Simulation summary

Crystal & Space group & Case & Functional & Remark & net magnetic moment of the simulation cell (spin only) [Bohr magnetons] & Maximum spin magnetic moment on a single atom [Bohr magnetons] \\
\hline
rhombohedral GeMg$_2$O$_6$Ti & R3 & Ga substitutional on Ti, on 1 of 4 sublattice sites & DFT-PBE & - & 0.998 & 0.060 \\
monoclinic O$_7$ScSi$_2$Y & C2 & neutral vacant Si site, supercell size: 33 atoms & DFT-PBE & - & 4 & 0.935 \\
ordered In$_{0.5}$Ga$_{0.25}$Al$_{0.25}$N & Pm, #6 & neutral Va$_{\mathrm{Ga}}$ defect, 32-atom cell & DFT-PBE & - & 3 & 0.460 \\
orthorhombic BiCa$_2$NbO$_6$ & Amm2 & W substitutional on Nb, on 1 of 4 sublattice sites & DFT-PBE & - & 1 & 0.226 \\
cubic Br$_4$CsK$_3$ & Im$\bar{3}$m & S substitutional on Br, on 1 of 16 sublattice sites & RPBE & - & 0.994 & 0.496 \\
orthorhombic HISe$_2$Y$_2$ & Pmm2 & As substitutional on Se (10-fold site), on 1 of 8 sublattice sites & DFT-PBEsol & doubtful: the moment doesn't fit the electron count, so bands are partly filled on this k-mesh & 0.586 & 0.102 \\
orthorhombic AlInN$_8$Sc$_6$ & Pmmm & neutral vacant Sc site (site 1 of 3), supercell size: 32 atoms & DFT-PBE & doubtful: the moment doesn't fit the electron count, so bands are partly filled on this k-mesh & 1.562 & 0.182 \\
MgZnO2 & R-3m & neutral Zn vacancy, under +2.4% of biaxial strain in the (0001) plane ({111} on the underlying cubic axes), 28-atom cell & DFT-PBEsol & - & 2 & 0.159 \\